| compound | case | functional | cerium–fluorine bond length [Å] | shortest Ce–OH2 bond length [Å] | max. cerium–water bond length r(Ce–Ow) [Å] |
|---|---|---|---|---|---|
| aqueous [CeF(H2O)7]³⁺ | square antiprismatic, singlet | B3LYP-D4/C-PCM with no outer waters | 2.047 | 2.435 | 2.474 |